First-principles data

- monoclinic CuMgScS3 (P21/m): r²SCAN mean atomic volume 17.9 Å3/atom
- rhombohedral Dy3TmS6 (R-3): r2SCAN+rVV10 mean atomic volume 25.0 Å3/atom